Calculated properties

InAl2Sb3 in P3m1, (11-20) surface, 4.5 Å film / PBEsol+D3 (remark: doubtful: it includes the strain energy of another functional's geometry) / surface energy 0.60 J/m2
ordered Mg0.4Zn0.6O in R3m, No. 160, Cl atom occupying an O lattice site (site 2 of 5), 1 in 15 / MACE-MPA-0 (machine-learned potential) / substitution energy 2.08 eV
ordered Cd0.6Zn0.4S0.6Se0.4 in R3m, No. 160 / Stillinger-Weber (force field) / lowest optical phonon at the zone centre (negative if imaginary) 47.73 cm⁻¹
orthorhombic PtSi(100) surface in Pnma, No. 62, 8.4 Å film / DFT-PBE (remark: doubtful: it includes the strain energy of another functional's geometry) / surface energy 1.59 J/m2
CaAg(010) surface in Cmcm, No. 63, 11.4 Å film / DFT-PBE / work function 2.69 eV
chalcopyrite CuGaSe2 in I-42d, Pt substituting for Cu, under +0.75% of biaxial strain in the (001) plane, 1 in 8 / optB88-vdW / calculated gap between filled and empty levels 0.000 eV
β-GaS, nanosheet, 2 layers / PBE+D3(BJ) / cleavage energy 0.30 J/m2
MgZrTiO5 in Amm2, No. 38, N atom occupying an O lattice site (next to 2 Mg and 2 Ti), 10% N / DFT (LDA) / net spin moment of the cell 1 μB / largest spin moment on one atom 0.257 μB